[r²SCAN] WSi(0 0 1) surface (P4/nmm): surface energy γ = 2.51 J m⁻²